{"formula": "isolated slab with 2 metal-atom layers built from bulk ferroelectric Pca21 ZrO2 in the (001) orientation", "case": "polar axis c, with 1 × (OH⁻ added on the positive face and H⁺ added on the negative face) per 27 Å² cell", "xc": "HSE06 on r2SCAN+rVV10 geometries", "remark": "not checked against measurements; it may have no barrier to the lower form; sensitive to the arrangement of H; only metastable", "vacuum level difference between the polar faces (positive minus negative) [eV]": 0.27}
{"formula": "isolated slab with 5 metal-atom layers built from bulk ferroelectric Pca21 HfO2 in the (111) orientation", "case": "polar axis c, with 3 H2O taken up on each face and 1 × (H⁺ taken off on the positive face and H⁺ added on the negative face) per 45 Å² cell", "xc": "r2SCAN on r2SCAN+rVV10 geometries", "remark": "not checked against measurements; sensitive to the arrangement of H", "vacuum level difference between the polar faces (positive minus negative) [eV]": 0.97}
{"formula": "isolated slab with 6 metal-atom layers built from bulk ferroelectric Pca21 Hf0.5Zr0.5O2 in the (100) orientation", "case": "polar axis c, Hf and Zr in alternate planes, with 1 H2O taken up on each face per 26 Å² cell", "xc": "HSE06 on r2SCAN+rVV10 geometries", "remark": "not checked against measurements; sensitive to the arrangement of H", "vacuum level difference between the polar faces (positive minus negative) [eV]": -0.21, "change in ionization potential relative to the bare film (from the bulk VBM, averaged over both surfaces) [eV]": -0.69}